Calculations on the (11-20) surface of Ca2NCl (space group R-3m) (9.0 Å film) with PBEsol yield an ionisation energy of 2.92 eV.
Calculations on Na2MnCl4(010) surface (space group Pbam, orthorhombic) (12.0 Å film) with revPBE yield an ionisation energy of 5.57 eV.
Calculations on YLuO3(11-20) surface (space group P6_3/mmc, hexagonal) (5.5 Å film) with AM05 yield an ionisation energy of 3.89 eV.
Calculations on the (100) surface of InAl4P3As2 (space group Imm2) (4.0 Å film) with LDA yield an ionisation energy of 5.69 eV.
With HSE06@PBE, we obtain for the (0001) surface of beta-Si3N4 (space group P63/m) (4.4 Å film) an ionisation energy of 6.75 eV.
Calculations on Na2LiRh3O6(010) surface (space group C2/m, monoclinic) (14.1 Å film) with revPBE yield an ionisation energy of 3.21 eV.
Calculations on Al6C3SeS2(10-10) surface (space group P31m, trigonal) (5.2 Å film) with PBE yield an ionisation energy of 4.32 eV.
With HSE06@PBE, we obtain for Ga2Al2P3As(010) surface (space group Cm, monoclinic) (3.9 Å film) an ionisation energy of 6.19 eV.
Calculations on Li2PtF6(001) surface (space group P4_2/mnm, tetragonal) (13.7 Å film) with LDA yield an ionisation energy of 6.88 eV.
Calculations on PtS2(001) surface (space group Pnnm, orthorhombic) (3.7 Å film) with PBEsol yield an ionisation energy of 4.79 eV.
With LAK, we obtain for the (010) surface plane of scotlandite (PbSO3) (8.1 Å film) an ionisation energy of 6.27 eV.
With r2SCAN, we obtain for monoclinic ZrO2(010) surface (7.9 Å film) an ionisation energy of 3.80 eV.
Calculations on a sheet of CaHBr (space group P4/nmm) (3 layers) with PBEsol+D3(BJ) yield an ionisation energy of 6.88 eV.
With PBE+D3(BJ), we obtain for CdSb2(100) surface (space group Pna2_1, orthorhombic) (5.7 Å film) an ionisation energy of 4.47 eV.
With PBEsol+D3, we obtain for Ga2AlPAs2(010) surface (space group Imm2, orthorhombic) (17.8 Å film) an ionisation energy of 5.16 eV.
With PBE, we obtain for a (11-20)-oriented film of InGaNAs (about 8 Å thick (on the ordered crystal's own axes), with Sb for the outermost As) an ionisation energy of 4.84 eV.